Computed values

Q: What does optB88-vdW//r2SCAN+rVV10 give for the reaction MoO2Br* + H2 → MoHO2* + HBr on β-Si3N4(0001) with 6.0 OH and 6.0 NH per nm², carrying the product of O-H* + MoO2Br2 → O-MoO2Br* + HBr (1.50 nm² cell) (remark: not checked against measurements; the reference surface relaxed to a lower form; the slab has a lower form)?
A: The Ea from the adsorbed state is 1.52 eV, the transition-state energy relative to the separated reactants is 1.42 eV, the ΔE, separated reactants → adsorbed products is 1.20 eV, the reaction energy from the separated reactants to the separated products is 1.54 eV and the E_des of the gaseous product is 0.34 eV.

Task: estimate the PBEsol result for W (bcc) sigma-5 (210)[001] symmetric tilt boundary containing H (one solute atom per 0.90 nm²) (remark: the same calculation in r2SCAN missed its lab check).
Answer: E_seg at the most stable segregation site, relative to an interstitial site in bulk W (negative if bound) -1.05 eV